Simulation summary

| Compound | Symmetry | Case | Theory | Surface energy [J/m2] |
|---|---|---|---|---|
| K3AsS4 (010) surface | Pnma, orthorhombic | outermost layer K, subsurface S | r²SCAN+rVV10 | 0.32 |
| LaSe2 (10-1) surface | P21/c, monoclinic | outermost layer La, subsurface Se | r²SCAN+rVV10 | 0.92 |
| Cs2HgI4 (10-1) surface | P21/m, monoclinic | outermost layer Cs, subsurface I | r²SCAN+rVV10 | 0.14 |
| Ca2Pt2Ga | C2/c | (11-1) surface, ending in CaGa over Pt | r2SCAN meta-GGA | 1.00 |